- B substituting for one Si atom in the outermost atomic layer of Si-terminated CoSi$_{2}$(111): BEEF-vdW on rescaled rev-vdW-DF2 geometries (remark: the same calculation in rev-vdW-DF2 missed its lab check on pure metals; the thin clean slab is slightly more stable with its upper planes slid; reference state: a whole plane shifted sideways, so it may depend on the slab's size) E$_{segr}$ from a like site at 6.1 Å depth to this site (negative if exothermic) -0.24 eV
- Br in place of one Si atom 0.4 Å below the Si-terminated ZrSi2(021) surface, axes c < a < b: r2SCAN+rVV10 on rescaled rev-vdW-DF2 geometries (remark: the same calculation in rev-vdW-DF2 missed its lab check on pure metals) formation energy of substitutional Br on the Si site relative to HBr(g) − 1/2 H$_{2}$(g) and Si(s) -1.50 eV, E$_{segr}$ from a like site at 5.3 Å depth to this site (negative if exothermic) -3.29 eV
- HfO$_{2}$ in the polar orthorhombic Pca2_1 structure with Zr replacing 75% of the cations, the dopants filling adjacent (001) cation planes of the polar phase in turn, stress-free, Zr24Hf8O64 cell, single domain, axis 1 the long one and 3 along the polarization as counted from fluorite: DFT (LDA) (remark: not checked against measurements) piezoelectric stress coefficient e$_{33}$ -1.69 C/m², piezoelectric stress coefficient e$_{31}$ -1.22 C/m², piezoelectric stress coefficient e$_{32}$ -1.61 C/m², piezoelectric stress coefficient e$_{15}$ -0.18 C/m², piezoelectric stress coefficient e$_{24}$ 0.76 C/m²
- amorphous-phase Ga$_{2}$O$_{3}$, Ga atom (bonded to 5 O; 3.32 Å from the defect) at interstitial H (charge -1; as H on metal; nearest metals Ga at 1.5 Å, Ga at 3.0 Å, Ga at 3.1 Å, Ga at 3.1 Å and Ga at 3.2 Å): LAK on r2SCAN geometries (remark: such values missed their lab check; a learned potential made the glass; usually not the lowest form at this charge) ⁷¹Ga quadrupolar coupling constant C_Q 14.5 MHz
- a bilayer of α-In2Se3 (fourfold side up) on α-In2Se3 (fourfold side down) sliding from AbBcA BaCcB to AbBcA CbAaC stacking, at -4% biaxial strain, sites lettered from the bottom, anions in capitals: optB86b-vdW (remark: not checked against measurements; a layer's own planes slip at some shifts, so it may keep its form only by symmetry; sensitive to the choice of valence shells) interlayer adhesion energy 20.36 meV/Å^2, critical shear stress for interlayer sliding 329 MPa
- reaction Mo(C6H6)* → Mo* + C6H6* on Mo/N-terminated β-Mo2N(001): rev-vdW-DF2 (remark: this method puts whole depositions too far uphill) energy of reaction with all species adsorbed separately -0.17 eV
- amorphous In-Ga-O with In:Ga = 1:5, Ga atom (bonded to 5 O; 2.55 Å from the defect) at interstitial H (charge +1; as a hydroxyl; nearest metals Ga at 2.3 Å, Ga at 2.6 Å, Ga at 2.6 Å, Ga at 2.7 Å and Ga at 2.9 Å): DFT-r2SCAN (remark: not checked against measurements; a learned potential made the glass; without the cell's charged background, about 0.2 eV higher per unit of positive charge; with the core hole its sign may differ) initial-state Ga 1s core-level shift (CLS) from the mean Ga binding energy in the defect-free film -0.01 eV, initial-state Ga 1s core-level shift (CLS) from the same atom's binding energy in the pristine structure 0.13 eV
- gas-phase abstraction pathway from WO$_{2}$Cl$_{2}$ + CH$_{3}$ to WO$_{2}$Cl + CH$_{3}$Cl: transition-state theory with Eckart tunneling on CCSD(T)//ωB97X-D3(BJ) (remark: not checked against measurements; strong spin-orbit coupling is left out; its basis overbinds saddles with such heavy atoms, so the barrier is probably too low) log10 k at 100 °C (high-pressure limit, k in cm³ molecule⁻¹ s⁻¹) -22.6, log10 k at 200 °C (high-pressure limit, k in cm³ molecule⁻¹ s⁻¹) -20.4, log10 k at 300 °C (high-pressure limit, k in cm³ molecule⁻¹ s⁻¹) -19.0, log10 k at 400 °C (high-pressure limit, k in cm³ molecule⁻¹ s⁻¹) -18.1
- a free-standing (-111) film of 5 cation layers cut from monoclinic (P21/c) ZrO2, with 1 NH3 taken up on each face per 44 Å² cell: r2SCAN+rVV10 (remark: not checked against measurements) interlayer relaxation between cation layers 1 and 2 relative to the bulk (numbered from the surface, averaged over both faces) 0.2 %, interlayer relaxation between cation layers 2 and 3 relative to the bulk (numbered from the surface, averaged over both faces) -0.1 %
- antipolar Pbca phase of ZrO$_{2}$ with 3.12% cation-site Ga and 1.56% anion-site F substitution, stress-free, one quasi-random Zr31GaO63F cell: HSE06 on r2SCAN+rVV10 geometries (remark: not checked against measurements) highest occupied electronic level measured from that of the polar Pca2_1 structure, with energies lined up at the anions -0.11 eV, conduction-band offset relative to the polar Pca21 phase (anion-aligned) -0.26 eV
- (2×1) Ge(100) with one hydrogen atom chemisorbed on each atom of the surface dimers, etch step (*Ge)2(*GeH)GeH + HCl(g) → (*Ge)2GeHCl + *GeH2 (HCl breaking the Ge-Ge dimer bond), 1.28 nm² cell: transition-state theory on rev-vdW-DF2//r2SCAN+rVV10 (remark: r2SCAN+rVV10 missed its lab check on barriers; a lower path may exist) log base 10 of the number of barrier crossings per second per open site from the gas at 25 °C and 1 Torr -14.5, log base 10 of the number of barrier crossings per second per open site from the gas at 250 °C and 1 Torr -6.9, log base 10 of the number of barrier crossings per second per open site from the gas at 600 °C and 1 Torr -2.7, log10 of the rate constant in s⁻¹ for passage from the adsorbed state through the TS at 25 °C -8.0
- amorphous In-Zn-O with In:Zn = 1:1, O atom (bonded to 2 In and 2 Zn; 2.48 Å from the defect) at interstitial H (charge -1; as a hydroxyl; nearest metals Zn at 2.4 Å, Zn at 2.5 Å, In at 2.5 Å, In at 2.6 Å and In at 2.7 Å): DFT-r2SCAN (remark: such values missed their lab check; a learned potential made the glass; it may ionize in a larger cell; metals trap two of the electrons, and in HSE06 such forms are almost never as stable as charge +1; includes a lasting rearrangement of the glass) C_Q(¹⁷O) 1.98 MHz, EFG tensor asymmetry 0.49
- Al(EtCp)(CH3)2 adsorbed on Al/Ni-terminated NiAl(110): rev-vdW-DF2 closest Al(ads)–Ni(surf) contact 2.52 Å, shortest aluminum-aluminum bond from adsorbate to surface 2.76 Å, closest C(ads)–Ni(surf) contact 2.08 Å, closest C(ads)–Al(surf) contact 2.16 Å, max. Al-C bond length (adsorbate) 2.46 Å, longest intra-adsorbate C-C bond length 1.52 Å
- zinc-blende InP in F-43m, V on In's site, neutral, 2 unpaired electrons: HSE06 (partly with r2SCAN force constants) + T-matrix (remark: not checked against measurements; leaves out scattering by the defect's spin or reorientation) resonance frequency for phonon scattering 3.0 THz
- reaction Al(iPr-amd)(CH3)2* → Al(iPr-amd)(CH3)* + CH3* on Cu(111), iPr-amd: N,N'-diisopropylacetamidinate: RPBE//rev-vdW-DF2 (remark: the reactant is unbound in this method, so this means little) transition-state energy relative to the adsorbed reactant 1.46 eV
- Ru(0001) surface with a monolayer of hydrogen adsorbed at fcc hollow sites, surface Ru atom (bonded to 2 H and 9 Ru; level with the adsorbate-free surface's top heavy atom; one of 2 alike) beside reacted 3-hexyne (turned into C6H11 (with H from the slab, on H and Ru)), coverage 0.99 per nm²: PBEsol ΔSCF on r2SCAN+rVV10 geometries (remark: its lab check passed, but had no case like this; other products may be lower) ruthenium 3d5/2 electron binding energy below the Fermi level after calibration against a single experimental peak 279.72 eV, Ru 3d5/2 BE shift from the substrate signal -0.28 eV